Computed values

Compound  Case  Functional  Remark  ⁷¹Ga NMR quadrupolar coupling parameter C_Q [MHz]
InGaZnO4 (amorphous, quench rate = 3 K/ps)  Ga atom (bonded to 4 O; 3.22 Å from the defect) at interstitial H (charge +1; as a hydroxyl; nearest metals Zn at 2.5 Å, In at 2.6 Å, Ga at 2.9 Å, Zn at 2.9 Å and Zn at 3.1 Å)  LAK on r2SCAN geometries  such values missed their lab check; a learned potential made the glass; includes a lasting rearrangement of the glass  -13.2